{"formula": "SiGe", "sg": "P21/m", "case": "+1% biaxial strain in the (001) plane", "xc": "DFT-PBE", "me* [m₀]": 0.15}
{"formula": "HfZr3O8", "sg": "P-4m2", "case": "-0.8% uniaxial strain along [001]", "xc": "GW (G0W0 from PBE)", "computed minimum direct band gap [eV]": 5.666}
{"formula": "K3Ta2NbO9", "sg": "P4/mmm", "case": "-1% biaxial strain in the (110) plane", "xc": "vdW-DF", "computed band gap [eV]": 1.60}
{"formula": "Sn2Ge7C3", "sg": "P3m1", "xc": "MACE-MPA-0 (machine-learned potential)", "atomic volume [Å3/atom]": 19.3}